According to r²SCAN ΔSCF on r²SCAN+rVV10 geometries, a surface Ti atom (bonded to 5 N, and to Cl of the adsorbate; 0.1 Å below the adsorbate-free surface's top heavy atom; one of 3 alike) beside the adsorbed product of the step HfCl4 → HfCl3* + Cl* on bare TiN(100) (coverage 0.86 per nm²) (remark: its lab check passed, but had no case like this; the program warned about the relaxation's electronic state; the product may have lower forms) has a core-level Ti 2p3/2 binding-energy shift (relative to the substrate's own line) of 0.01 eV, an initial-state part of the Ti 2p3/2 shift (relative to the substrate's own line) of 0.08 eV and a final-state (screening) part of the Ti 2p3/2 shift (relative to the substrate's own line) of -0.07 eV.